We ran optB86b-vdW on TaMoSe<sub>4</sub> in P-6m2 and found that its theoretical density is 7.70 g cm⁻³, its formation energy ΔE<sub>cp</sub> relative to the most competing phases is 18 meV per atom and its density of states at the Fermi energy is 0.50 per eV per atom.